First-principles data

We ran B2GP-PLYP-D3(BJ)//ωB97X-D3(BJ) on the gas-phase dissociative electron attachment e⁻ + SiH(NHtBu)2 → SiH(NHtBu)⁻ + NHtBu (remark: not checked against measurements) and found that its thermochemical threshold E_th(0 K) is 2.57 eV.
When dissociative ionization of gaseous B(SiCl3)Cl2 to BCl2⁺ + SiCl3 + 2e⁻ by electron impact is calculated with B2GP-PLYP-D3(BJ)//ωB97X-D3(BJ) (remark: not checked against measurements), the thermochemical threshold E_th(0 K) is 11.00 eV.
We ran B2GP-PLYP-D3(BJ)//ωB97X-D3(BJ) on the gas-phase dissociative ionization e⁻ + Ru(EtCp)(CO) → Ru(CO) + EtCp⁺ + 2 e⁻ (remark: not checked against measurements; a ground state's spin is unsure) and found that its thermochemical threshold E_th(0 K) is 11.62 eV.
When the F⁻ + Al(NH2)2⁺ ion-pair channel of gas-phase AlF(NH2)2 under electron impact is calculated with ωB97M-V//ωB97X-D3(BJ) (remark: not checked against measurements), the thermochemical threshold E_th(0 K) is 10.09 eV.
We ran r2SCAN-D4//ωB97X-D3(BJ) on the gas-phase dissociative ionization e⁻ + CoCp(NH3) → CoCp⁺ + NH3 + 2 e⁻ (remark: not checked against measurements) and found that its thermochemical threshold E_th(0 K) is 8.20 eV.
When the gas-phase dissociative electron attachment e⁻ + c-C4F6 → C4F5⁻ (SMILES F[C]1C(F)=C(F)C1(F)F) + F (parent molecule: hexafluorocyclobutene) is calculated with CCSD(T)//ωB97X-D3(BJ) (remark: not checked against measurements), the thermochemical threshold E_th(0 K) is 2.76 eV.
We ran ωB97M-V//ωB97X-D3(BJ) on the gas-phase dissociative electron attachment e⁻ + SiCl(NCO) → SiCl + NCO⁻ (remark: not checked against measurements) and found that its thermochemical threshold E_th(0 K) is 1.29 eV.
When the gas-phase dissociative electron attachment e⁻ + Ga(EtCp)Me → Ga(EtCp) + CH3⁻ is calculated with B2GP-PLYP-D3(BJ)//ωB97X-D3(BJ) (remark: not checked against measurements), the thermochemical threshold E_th(0 K) is 0.32 eV.
We ran CCSD(T)//ωB97X-D3(BJ) on the gas-phase dissociative ionization e⁻ + Rh(NMe2) → Rh + NMe2⁺ + 2 e⁻ (remark: not checked against measurements; a ground state's spin is unsure; an atom's spin-orbit lowering may be too small; the ion is taken intact, though it has a lower isomer) and found that its thermochemical threshold E_th(0 K) is 11.20 eV.
We ran B2GP-PLYP-D3(BJ)//ωB97X-D3(BJ) on the gas-phase dissociative electron attachment e⁻ + TaCl2(NMe2) → TaCl(NMe2) + Cl⁻ (remark: not checked against measurements; a ground state's spin is unsure) and found that its thermochemical threshold E_th(0 K) is 1.42 eV.
When the F⁻ + IF4⁺ ion-pair channel of gas-phase IF5 under electron impact is calculated with ωB97M-V//ωB97X-D3(BJ) (remark: not checked against measurements), the thermochemical threshold E_th(0 K) is 10.10 eV.
We ran PBE0-D3(BJ)//ωB97X-D3(BJ) on the gas-phase ion-pair formation e⁻ + MoCp2(NH2)2 → MoCp2(NH2)⁺ + NH2⁻ + e⁻ (remark: not checked against measurements) and found that its thermochemical threshold E_th(0 K) is 6.62 eV.
We ran r2SCAN-D4//ωB97X-D3(BJ) on the gas-phase dissociative electron attachment e⁻ + CrCp → Cr + Cp⁻ (remark: not checked against measurements) and found that its thermochemical threshold E_th(0 K) is 0.54 eV.
We ran r2SCAN-D4//ωB97X-D3(BJ) on the gas-phase ion-pair dissociation e⁻ + GeF3I → GeF3⁻ + I⁺ + e⁻ (remark: not checked against measurements) and found that its thermochemical threshold E_th(0 K) is 9.46 eV.
When the gas-phase dissociative ionization e⁻ + GaMe2(OPh) → GaMe2 + OPh⁺ + 2 e⁻ is calculated with ωB97M-V//ωB97X-D3(BJ) (remark: not checked against measurements), the thermochemical threshold E_th(0 K) is 12.02 eV.
When the gas-phase dissociative ionization e⁻ + AsH2(NHtBu) → AsH2⁺ + NHtBu + 2 e⁻ is calculated with CCSD(T)//ωB97X-D3(BJ) (remark: not checked against measurements), the thermochemical threshold E_th(0 K) is 11.87 eV.
We ran ωB97M-V//ωB97X-D3(BJ) on the gas-phase electron-impact dissociative ionization e + SiHBr2I → SiBr2I⁺ + H + 2e (remark: not checked against measurements) and found that its thermochemical threshold E_th(0 K) is 11.10 eV.
When the gas-phase dissociative electron attachment e⁻ + RuCpH(CO) → RuCp(CO) + H⁻ is calculated with B2GP-PLYP-D3(BJ)//ωB97X-D3(BJ) (remark: not checked against measurements), the thermochemical threshold E_th(0 K) is 2.51 eV.
We ran r2SCAN-D4//ωB97X-D3(BJ) on the gas-phase dissociative electron attachment e⁻ + Ru(CO)3(PMe3) → Ru(CO)3⁻ + PMe3 (remark: not checked against measurements) and found that its thermochemical threshold E_th(0 K) is 0.24 eV.
We ran B2GP-PLYP-D3(BJ)//ωB97X-D3(BJ) on the gas-phase ion-pair formation e⁻ + SnF2(OH)2 → SnF2(OH)⁺ + OH⁻ + e⁻ (remark: not checked against measurements) and found that its thermochemical threshold E_th(0 K) is 11.32 eV.
We ran PBE0-D3(BJ)//ωB97X-D3(BJ) on the gas-phase EI fragmentation pathway CHF2CF2CH2F + e⁻ → CHF2CF2CH2 + F⁺ + 2e⁻ (parent molecule: 1,1,2,2,3-pentafluoropropane) and found that its thermochemical threshold E_th(0 K) is 21.98 eV.
When the gas-phase electron-impact dissociative ionization e + MnBr(CO)2 → Mn(CO)2⁺ + Br + 2e is calculated with PBE0-D3(BJ)//ωB97X-D3(BJ) (remark: not checked against measurements), the thermochemical threshold E_th(0 K) is 10.23 eV.
When the gas-phase ion-pair formation e⁻ + ZrEt4 → ZrEt3⁺ (rearranged) + C2H5⁻ + e⁻ is calculated with r2SCAN-D4//ωB97X-D3(BJ) (remark: not checked against measurements), the thermochemical threshold E_th(0 K) is 8.04 eV.
When SF⁻ formation by electron impact on gas-phase S2F2 (ion-pair channel, with SF⁺ as co-product) (parent molecule: disulfur difluoride) is calculated with PBE0-D3(BJ)//ωB97X-D3(BJ) (remark: not checked against measurements), the thermochemical threshold E_th(0 K) is 11.37 eV.
When the gas-phase dissociative ionization e⁻ + Hf(NH2)2(NMe2) → Hf(NH2)2 + NMe2⁺ + 2 e⁻ is calculated with CCSD(T)//ωB97X-D3(BJ) (remark: not checked against measurements; the spin-orbit correction may lower a closed shell slightly too much; a ground state's spin is unsure; the ion is taken intact, though it has a lower isomer), the thermochemical threshold E_th(0 K) is 12.68 eV.
We ran PBE0-D3(BJ)//ωB97X-D3(BJ) on the gas-phase ion-pair formation e⁻ + TaMe → Ta⁺ + CH3⁻ + e⁻ (remark: not checked against measurements; an atom's spin-orbit lowering may be too small) and found that its thermochemical threshold E_th(0 K) is 10.01 eV.
When the gas-phase dissociative ionization e⁻ + PO(OMe) → P(OMe) + O⁺ + 2 e⁻ is calculated with CCSD(T)//ωB97X-D3(BJ) (remark: not checked against measurements), the thermochemical threshold E_th(0 K) is 20.62 eV.
When the gas-phase dissociative ionization e⁻ + YCl3(NHMe2) → YCl3 + HNMe2⁺ + 2 e⁻ is calculated with B2GP-PLYP-D3(BJ)//ωB97X-D3(BJ) (remark: not checked against measurements), the thermochemical threshold E_th(0 K) is 9.96 eV.
We ran r2SCAN-D4//ωB97X-D3(BJ) on the gas-phase dissociative electron attachment e⁻ + 1-C4F8 → C2F5 + C2F3⁻ (parent molecule: octafluoro-1-butene) (remark: not checked against measurements) and found that its thermochemical threshold E_th(0 K) is 2.14 eV.
We ran CCSD(T)//ωB97X-D3(BJ) on the gas-phase EI fragmentation pathway IrI4 + e⁻ → IrI3 + I⁺ + 2e⁻ (remark: not checked against measurements; includes a large, rough spin-orbit shift; a ground state's spin is unsure) and found that its thermochemical threshold E_th(0 K) is 12.05 eV.
When the gas-phase ion-pair formation e⁻ + Mg(OMe)2 → Mg(OMe)⁺ + OCH3⁻ + e⁻ is calculated with ωB97M-V//ωB97X-D3(BJ) (remark: not checked against measurements), the thermochemical threshold E_th(0 K) is 9.87 eV.
We ran PBE0-D3(BJ)//ωB97X-D3(BJ) on the F⁻ + RuHF⁺ ion-pair channel of gas-phase RuHF2 under electron impact (remark: not checked against measurements) and found that its thermochemical threshold E_th(0 K) is 10.44 eV.